{"compound": "short-circuited CoSi2(111)/wz-Ga0.67Sc0.33N(0001)/CoSi2(111) heterostructure with each electrode terminated by its Si plane", "system": "8 cation planes, ordered alloy, rarer cation in zigzag chains, CoSi2 (fluorite structure) strained to fit, abrupt single-domain slab", "method": "LDA on r²SCAN+rVV10 geometries", "remark": "the same calculation in HSE06 missed its lab check", "n-type Schottky barrier with polarisation pointing away from the interface [eV]": 0.71, "electron barrier height for polarization directed toward the interface [eV]": 1.26, "hole barrier height for polarization directed away from the interface [eV]": 2.39, "hole Schottky barrier height with polarization pointing toward the interface [eV]": 1.85}
{"compound": "shorted capacitor of polar (Pca21) Hf0.5Zr0.5O2 (001) on Ti-ended TiN(111) and under Nb-ended NbN(111)", "system": "8 cation planes thick, ordered alloy, rock-salt TiN and rock-salt NbN strained to fit the film, abrupt single-domain model, polarization counted from cubic fluorite, polarized toward the top interface", "method": "r²SCAN+rVV10", "remark": "the same calculation in HSE06 missed its lab check; an electrode reconstructed; electrons in the film probably pin an interface's barrier", "n-type Schottky barrier with polarisation pointing away from the interface [eV]": 0.86, "electron barrier height for polarization directed toward the interface [eV]": 0.32, "hole barrier height for polarization directed away from the interface [eV]": 3.73, "hole Schottky barrier height with polarization pointing toward the interface [eV]": 4.27}
{"compound": "short-circuited TaC(111)/wz-Ga0.67Sc0.33N(0001)/TaC(111) heterostructure with each electrode terminated by its Ta plane", "system": "8-cation-plane alloy slab with ordered zigzag chains of the minor cation, TaC in the NaCl structure epitaxially strained to the slab, atomically abrupt contacts, no domain walls", "method": "HSE06 band edges on the r²SCAN+rVV10 line-up", "remark": "this method missed its lab check", "n-type Schottky barrier with polarisation pointing away from the interface [eV]": 1.51, "electron barrier height for polarization directed toward the interface [eV]": 0.70, "hole barrier height for polarization directed away from the interface [eV]": 2.78, "hole Schottky barrier height with polarization pointing toward the interface [eV]": 3.59}
{"compound": "short-circuited HfN(111)/wz-ZnO(0001)/HfN(111) heterostructure with each electrode terminated by its N plane", "system": "8-cation-layer monodomain film, abrupt interfaces, NaCl-type HfN strained to match", "method": "r²SCAN+rVV10", "remark": "the same calculation in HSE06 missed its lab check; an electrode reconstructed; sensitive to the k-mesh; carriers spilled into the film in r2SCAN+rVV10, so barriers and fields reflect a pinned band edge, not the interface", "n-type Schottky barrier with polarisation pointing away from the interface [eV]": -1.27, "electron barrier height for polarization directed toward the interface [eV]": -0.34, "hole barrier height for polarization directed away from the interface [eV]": 2.45, "hole Schottky barrier height with polarization pointing toward the interface [eV]": 1.53}
{"compound": "ferroelectric Pca2_1 ZrO2(001) film sandwiched between W(110) electrodes under short-circuit conditions", "system": "8 cation planes thick, bcc W strained to fit the film, abrupt single-domain model, polarization counted from cubic fluorite, with 1 O removed for each outermost cation at its top interface, polarized away from the top interface", "method": "RPBE on r²SCAN+rVV10 geometries", "remark": "the same calculation in HSE06 missed its lab check", "n-type Schottky barrier with polarisation pointing away from the interface [eV]": 1.11, "electron barrier height for polarization directed toward the interface [eV]": 1.70, "hole barrier height for polarization directed away from the interface [eV]": 2.84, "hole Schottky barrier height with polarization pointing toward the interface [eV]": 2.25}
{"compound": "ferroelectric Pca2_1 Hf0.5Zr0.5O2(111) film sandwiched between Ru(0001) electrodes under short-circuit conditions", "system": "6-cation-layer film, cation-ordered, strained hcp Ru electrodes matching the film, abrupt single domain, cubic fluorite taken as zero polarization, Ta in place of Ru in the top electrode's first plane, the top interface at the tail of P", "method": "RPBE on r²SCAN+rVV10 geometries", "remark": "the same calculation in HSE06 missed its lab check; an electrode reconstructed", "n-type Schottky barrier with polarisation pointing away from the interface [eV]": 1.11, "electron barrier height for polarization directed toward the interface [eV]": 1.81, "hole barrier height for polarization directed away from the interface [eV]": 3.01, "hole Schottky barrier height with polarization pointing toward the interface [eV]": 2.31}
{"compound": "short-circuited metal-insulator-metal stack (metal: Mo(110), insulator: wurtzite Al0.67Sc0.33N(0001))", "system": "8 cation planes thick, ordered alloy with zigzag chains of the rarer cation, bcc Mo strained to fit the film, single domain, with 1/3 F added for each outermost cation at its top interface, polarized toward the top interface", "method": "TASK on r²SCAN+rVV10 geometries", "remark": "the same calculation in HSE06 missed its lab check", "n-type Schottky barrier with polarisation pointing away from the interface [eV]": 1.34, "electron barrier height for polarization directed toward the interface [eV]": 1.74, "hole barrier height for polarization directed away from the interface [eV]": 2.63, "hole Schottky barrier height with polarization pointing toward the interface [eV]": 2.23}
{"compound": "zero-bias junction of FE ZrO2(001) (Pca2_1) with Ti-terminated TiN(111) on both sides", "system": "8 cation planes thick, rock-salt TiN strained to fit the film, abrupt single-domain model, polarization counted from cubic fluorite, with 1/2 O removed for each outermost cation at its top interface, polarized away from the top interface", "method": "r²SCAN+rVV10", "remark": "the same calculation in HSE06 missed its lab check", "n-type Schottky barrier with polarisation pointing away from the interface [eV]": 0.83, "electron barrier height for polarization directed toward the interface [eV]": 0.60, "hole barrier height for polarization directed away from the interface [eV]": 3.61, "hole Schottky barrier height with polarization pointing toward the interface [eV]": 3.85}
{"compound": "shorted LaNiO3(001)/PbZr0.5Ti0.5O3(001)/LaNiO3(001) MFM stack (tetragonal P4mm ferroelectric, LaO electrode termination)", "system": "thickness 17 cation planes, (Zr,Ti)O2 terminal planes, ordered Zr/Ti alloy, electrode cubic perovskite LaNiO3 matched to the film lattice, ideal abrupt monodomain model", "method": "HSE06 band edges on the r²SCAN+rVV10 line-up", "remark": "this method missed its lab check; the electrode is strained by up to 5.1%; sensitive to spin; carriers spilled into the film in r2SCAN+rVV10, so barriers and fields reflect a pinned band edge, not the interface", "n-type Schottky barrier with polarisation pointing away from the interface [eV]": 2.02, "electron barrier height for polarization directed toward the interface [eV]": 0.09, "hole barrier height for polarization directed away from the interface [eV]": 1.55, "hole Schottky barrier height with polarization pointing toward the interface [eV]": 3.48}
{"compound": "a shorted capacitor of wurtzite Ga0.67Sc0.33N (0001) between Ir-ended IrAl(001) electrodes", "system": "8 cation planes thick, ordered alloy with zigzag chains of the rarer cation, CsCl-type IrAl strained to fit the film, abrupt single-domain model", "method": "PBEsol with a finer k-mesh on r²SCAN+rVV10 geometries", "remark": "the same calculation in HSE06 missed its lab check", "n-type Schottky barrier with polarisation pointing away from the interface [eV]": 1.78, "electron barrier height for polarization directed toward the interface [eV]": 1.63, "hole barrier height for polarization directed away from the interface [eV]": 1.26, "hole Schottky barrier height with polarization pointing toward the interface [eV]": 1.41}
{"compound": "a shorted capacitor of polar (Pca21) Hf0.5Zr0.5O2 (001) between W(110) electrodes", "system": "8 cation planes thick, ordered alloy, bcc W strained to fit the film, abrupt single-domain model, polarization counted from cubic fluorite, with V in place of all the outermost cations and 1/2 O added for each outermost cation at its top interface, polarized away from the top interface", "method": "spin-polarized r²SCAN+rVV10 on geometries relaxed without spin", "remark": "the same calculation in HSE06 missed its lab check; sensitive to spin", "n-type Schottky barrier with polarisation pointing away from the interface [eV]": 2.49, "electron barrier height for polarization directed toward the interface [eV]": 2.03, "hole barrier height for polarization directed away from the interface [eV]": 2.15, "hole Schottky barrier height with polarization pointing toward the interface [eV]": 2.62}